r²SCAN gives Ni₄P₃S₅ in R3, no. 146 a volume of 14 Å³ per atom.